Simulation summary

[HISS] BaPd8P2 (space group C2/m): density of states within about 0.4 eV of the Fermi energy = 0.287 states/eV per atom
[OFR2] Ru2NiAgAl6 (space group Amm2), neutral Ni-on-Ru antisite (next to 9 Al, 1 Ni and 4 Ru), 30-atom cell: density of states within about 0.4 eV of the Fermi energy = 0.292 states/eV per atom
[LDA] Zr5In3 (space group P63/mcm), neutral In-on-Zr antisite (8-fold site), 32-atom cell: density of states within about 0.4 eV of the Fermi energy = 1.018 states/eV per atom
[r2SCAN+rVV10] V7Al (space group No. 65), neutral v_V (next to 2 Al and 6 V), supercell of 32 atoms: density of states within about 0.4 eV of the Fermi energy = 1.209 states/eV per atom
[optB86b-vdW] MgHfNiZn (space group F-43m), Cd substituting for Mg, 1 in 8: density of states within about 0.4 eV of the Fermi energy = 0.529 states/eV per atom
[HSE] ordered Ta1.25Nb0.75C (space group No. 8), W_Nb (site 1 of 3), dopant: W, 11.1%: density of states within about 0.4 eV of the Fermi energy = 0.229 states/eV per atom
[GGA-PBEsol] HfPd5Al (space group No. 123), Ti_Hf, dopant: Ti, 12.5%: density of states within about 0.4 eV of the Fermi energy = 0.218 states/eV per atom
[HSEsol] MgZr4Cu (space group No. 123), neutral V_Cu, supercell of 24 atoms: density of states within about 0.4 eV of the Fermi energy = 0.610 states/eV per atom